Calculations on PdNiCo8Fe3 in Cm with SCAN+rVV10 (remark: doubtful: it includes the strain energy of another functional's geometry) yield a formation energy referenced to the C2/m phases of Fe3Co8Ni2 and Fe3Co8Pd2 of 2.208 meV/atom.